Calculated properties

Calculations on YAgTe₂ in #113 with TASK yield a calculated E_gap of 1.64 eV.